DFT results

* TaNbAu (P4/nmm): PET-MAD-S 1.6 (machine-learned potential) energy of mixing ΔE_mix (reference states: Nb2Au and Ta2Au, both in space group P4/nmm) 1.346 meV atom⁻¹